## VTaNaO5 (C2/c, no. 15)
r²SCAN+U results
nearest neighbours (V–O): 1.78 Å
nearest neighbours (Ta–O): 1.95 Å
nearest neighbours (Na–O): 2.34 Å

## LiCuGa2Se4 (I-42m)
r²SCAN shifted to the HSE06 gap results
refractive index at long wavelengths: 2.58
electronic permittivity: 6.63
refractive index at 589 nm: 2.86
birefringence at long wavelengths: 0.090
birefringence at 589 nm: 0.270
onset of direct absorption at 1 per μm: 1.65 eV

## Mg3In2Al (Cmmm)
r²SCAN results
mean Bader basin volume (Mg): 7.7 Å³
mean Bader basin volume (In): 37.0 Å³
mean Bader basin volume (Al): 31.2 Å³

## C4H2KN3O (P21/c, no. 14)
r²SCAN+rVV10 results
electrons per atom (filled shells, N 2p): 3.8
band centre from the valence band top (filled shells, N 2p): -4.06 eV
electrons per atom (filled shells, H 1s): 0.5
band centre from the valence band top (filled shells, H 1s): -8.05 eV